r2SCAN run on orthorhombic HfCoZn (space group Cmcm, orthorhombic) (remark: without LO-TO splitting) finished: maximum zone-center phonon frequency (no LO-TO splitting) = 265 cm^-1
HSE06 run on cubic manganese hexafluorozirconate, -1% biaxial strain in the (001) plane finished: lowest Γ-point phonon frequency excluding acoustic modes (imaginary reported as negative) = -45.75 cm^-1